Computed values

With PBEsol, we obtain for potassium tantalate (Pm-3m) a magnetization M of 0.0 μB/atom.